Simulation summary

formula; symmetry; case; theory; result
GeO6Pb2Zr; No. 38; under biaxial strain of -3.6% in the (100) plane; DFT-r2SCAN; "lowest zone-center optical phonon frequency (negative if imaginary) 31.61 cm^-1; mean clamped-ion dielectric constant 5.462; directionally averaged long-wavelength refractive index 2.337"
Hg3MgS2Te2; No. 156; -; PET-OMAD-S (machine-learned potential); lowest zone-center optical phonon frequency (negative if imaginary) 15.95 cm^-1
β-GaSe; P63/mmc; -2.25% biaxial strain in the (0001) plane; DFT (LDA); lowest zone-center optical phonon frequency (negative if imaginary) 11.81 cm^-1
2H-SiC; P63mc; +1.5% biaxial strain in the (0001) plane; GFN1-xTB (tight binding); lowest zone-center optical phonon frequency (negative if imaginary) 230.2 cm^-1